the gas-phase dissociative electron attachment e⁻ + Cr(CO)4(PMe3) → Cr(CO)3(PMe3)⁻ + CO was studied in ωB97M-V//ωB97X-D3(BJ) (remark: not checked against measurements; a ground state's spin is unsure), where its minimum energy thermochemically required for the reaction at 0 K equals 0.81 eV.
the gas-phase dissociative electron attachment e⁻ + Sn(NHMe)(NEtMe) → Sn(NEtMe)⁻ + NHMe was studied in CCSD(T)//ωB97X-D3(BJ) (remark: not checked against measurements), where its minimum energy thermochemically required for the reaction at 0 K equals 2.27 eV.
the gas-phase dissociative electron attachment e⁻ + CoCp(NMe3) → Co(NMe3)⁻ (as loosely held pieces) + Cp was studied in B2GP-PLYP-D3(BJ)//ωB97X-D3(BJ) (remark: not checked against measurements), where its minimum energy thermochemically required for the reaction at 0 K equals 3.49 eV.
the gas-phase ion-pair formation e⁻ + BCl2(NiPr2) → BCl2⁻ + NiPr2⁺ (rearranged) + e⁻ was studied in B2GP-PLYP-D3(BJ)//ωB97X-D3(BJ) (remark: not checked against measurements), where its minimum energy thermochemically required for the reaction at 0 K equals 8.57 eV.